DFT results

When Hf4Ni3As8 (hafnium nickel arsenide) (space group #115) is calculated with DFT (PBE), the energy of formation is -0.7 eV/atom.

We ran GFN1-xTB (tight binding) on Ge5Si (space group #44) ((001) in-plane biaxial strain of +1%, no out-of-plane cell relaxation) and found that its lowest optical phonon at the zone centre (negative if imaginary) is 67.47 cm⁻¹.

When HfTiO4 (hafnium titanate) (space group #47) (under uniaxial strain of -3.6% in the [100] direction) is calculated with DFT (r2SCAN), the longest distance from Ti to its first shell of neighbours is 2.064 Å and the mean transverse strain is 1.170 %.

When LuSi2TaO8 (space group #82) ((001) biaxial strain, ε = -1.2%) is calculated with HSE06@PBE, the calculated smallest direct gap is 5.630 eV.

When Ga5P3AsSb (space group Cm) is calculated with PET-OMAD-S (machine-learned potential), the elastic Debye temperature is 325.6 K.

We ran PET-OMat-S (machine-learned potential) on Ni4GeSi3 (space group #146) and found that its shear modulus (Hill average) is 34.79 GPa, its Young's modulus (Hill average) is 97.43 GPa, its elastic constant C11 is 230.2 GPa, its elastic constant C12 is 131.3 GPa, its elastic constant C13 is 135.7 GPa and its elastic constant C33 is 202.2 GPa.

We ran PET-OMat-S (machine-learned potential) on Co2ZrSi6 (cobalt zirconium silicide) (space group #164) and found that its energy of formation is -0.4 eV/atom.

When intermetallic Al2MnNi (space group #123) ((100) biaxial strain, ε = -4.5%) is calculated with MACE-MPA-0 (machine-learned potential), the energy relative to the unstrained cell is 32.12 meV/atom and the mean in-plane stress, positive in tension is -8.604 GPa.

We ran rVV10 on TaSiC2 (space group #115) (remark: doubtful: it includes the strain energy of another functional's geometry) and found that its energy of formation is 0.2 eV/atom.

We ran SevenNet-0 (machine-learned potential) on LaH3O3 (space group #173) (remark: doubtful) and found that its volume is 10 Å³/atom.

When Rb2TlBiCl6 (rubidium thallium bismuth chloride) (space group #225) (in the Cs2TlBiCl6 lattice) is calculated with DFT (PBEsol), the calculated band gap is 1.8 eV.

We ran PET-MAD-S 1.6 (machine-learned potential) on KAgSnF6 (potassium silver tin fluoride) (space group #216) and found that its lowest optical phonon at the zone centre (negative if imaginary) is -77.28 cm⁻¹.